DFT results

Compound & Space group & System & Functional & Remark & Result \\
\hline
monoclinic AgNiO$_{2}$ (silver nickel oxide) & C2/c & (001) slab, d$_{slab}$ = 7.4 Å & GGA-PBEsol & - & surface energy per unit area 0.6 J/m^2 \\
orthorhombic Ti$_{3}$Nb & Amm2 & - & r2SCAN meta-GGA & - & ΔE$_{f}$ 0.1 eV per atom \\
tetragonal Fe$_{2}$Al$_{3}$ & I4/mmm & - & GGA-PBEsol & - & second-order elastic constant C$_{13}$ 114.9 GPa; second-order elastic constant C$_{33}$ 223.1 GPa; second-order elastic constant C$_{44}$ 142.2 GPa; highest spin moment of any atom 0.122 Bohr magnetons; isotropic Poisson ratio (VRH) 0.237; longitudinal sound speed in the polycrystalline material 7.607 km/s \\
cubic TiIrCoSi & F$\bar{4}$3m & (110) slab, d$_{slab}$ = 10.4 Å & PBEsol+DMFT & not the ground state & highest long-lived on-site d-electron moment in the paramagnetic (PM) phase 1.048 Bohr magnetons; maximum instantaneous local moment of a d shell 1.573 Bohr magnetons \\
hexagonal MnCuGa & P6$_{3}$/mmc & (10$\bar{1}$0) slab, d$_{slab}$ = 10.6 Å & GGA-PBEsol & - & magnetic moment 1.0 μB/atom \\
NaCaCoH6 & F-43m & - & GGA-PBEsol & - & modulus of rigidity (Hill average) 33.28 GPa; isotropic Young's modulus in the Voigt–Reuss–Hill (VRH) scheme 80.78 GPa; second-order elastic constant C$_{11}$ 91.62 GPa; second-order elastic constant C$_{12}$ 24.71 GPa; second-order elastic constant C$_{44}$ 33.16 GPa \\
Cu2GaAlTe4 & I-42m & neutral Cu-on-Al antisite, 32-atom cell, from the pure elements & GGA-PBEsol & doubtful & E$_{f}$ 0.9 eV \\
Co2Ga2Ge & P-3m1 & (10-10) surface, 6.8 Å film & HISS+SOC & doubtful: it includes the strain energy of another functional's geometry & surface energy per unit area 1.9 J/m^2 \\